Computed values

## Sr$_2$PdZn$_6$ (P$\bar{3}$m1)
r2SCAN results
colour CIELAB (L*): 89
colour CIELAB (a*): -2
colour CIELAB (b*): 6
colour CIELAB (C*): 7

## 1T-TiSe2 (P-3m1)
r2SCAN+rVV10 results
colour CIELAB (L*): 66
colour CIELAB (a*): 14
colour CIELAB (b*): 10
colour CIELAB (C*): 18

## Ca2AgSn (P4/mmm)
r2SCAN results
colour CIELAB (L*): 76
colour CIELAB (a*): 3
colour CIELAB (b*): 2
colour CIELAB (C*): 4

## LaRu$_2$Si$_2$N (I4/mmm)
r2SCAN results
colour CIELAB (L*): 70
colour CIELAB (a*): -1
colour CIELAB (b*): -2
colour CIELAB (C*): 2